* amorphous InGaZnO4, O atom (bonded to 2 In and 1 Ga; 2.89 Å from the defect) at interstitial H (charge -1; as a hydroxyl; nearest metals Ga at 2.3 Å, Ga at 2.5 Å, Zn at 2.8 Å, In at 2.9 Å and In at 3.0 Å): r2SCAN meta-GGA (remark: not checked against measurements; a learned potential made the glass; it may ionize in a larger cell; metals trap two of the electrons, and in HSE06 such forms are almost never as stable as charge +1; includes a lasting rearrangement of the glass; without the cell's charged background, about 0.2 eV higher per unit of positive charge; with the core hole its sign may differ) O 1s binding energy shift without final-state effects, relative to the O average in the defect-free film -0.57 eV, initial-state O 1s core-level shift (CLS) from the same atom's binding energy in the pristine structure -0.04 eV